First-principles data

rhombohedral Ca2N (space group #166) by DFT (r2SCAN) → median phonon energy weighted by contribution to the resistivity at 77 K 21 meV
MgAlSi (space group Pnma) by DFT (r2SCAN) → median phonon energy weighted by contribution to the resistivity at 77 K 16 meV
hexagonal BaPtSb (space group #187) by PBEsol with spin–orbit coupling → median phonon energy weighted by contribution to the resistivity at 77 K 6.1 meV
D022 HfAl3 by DFT (r2SCAN) → median phonon energy weighted by contribution to the resistivity at 77 K 16 meV
orthorhombic NbPd2 (space group #71) by DFT (r2SCAN) → median phonon energy weighted by contribution to the resistivity at 77 K 16 meV
monoclinic TaW (space group #11) by DFT (r2SCAN) → median phonon energy weighted by contribution to the resistivity at 77 K 18 meV
cubic Lu4Ir7Ge6 (space group #229) by PBEsol with spin–orbit coupling → median phonon energy weighted by contribution to the resistivity at 77 K 15 meV
A7 P (space group R-3m) by DFT (r2SCAN) → median phonon energy weighted by contribution to the resistivity at 77 K 14 meV
hexagonal Ti5Ge3N (space group #193) by DFT (r2SCAN) → median phonon energy weighted by contribution to the resistivity at 77 K 18 meV
rhombohedral Y2AsS (space group #166) by DFT (r2SCAN) → median phonon energy weighted by contribution to the resistivity at 77 K 16 meV
tetragonal CaAu4Cd2 (space group #139) by DFT (r2SCAN) → median phonon energy weighted by contribution to the resistivity at 77 K 6.6 meV
tetragonal NiIr8 (space group #139) by PBEsol with spin–orbit coupling → median phonon energy weighted by contribution to the resistivity at 77 K 17 meV
orthorhombic ScZr2 (space group #63) by DFT (r2SCAN) → median phonon energy weighted by contribution to the resistivity at 77 K 15 meV
tetragonal YAu2 (space group #139) by PBEsol with spin–orbit coupling → median phonon energy weighted by contribution to the resistivity at 77 K 8.4 meV
hexagonal YNi2Al3 (space group #191) by DFT (r2SCAN) → median phonon energy weighted by contribution to the resistivity at 77 K 17 meV
monoclinic Ba2ZnIn3 (space group #8) by DFT (r2SCAN) → median phonon energy weighted by contribution to the resistivity at 77 K 8.6 meV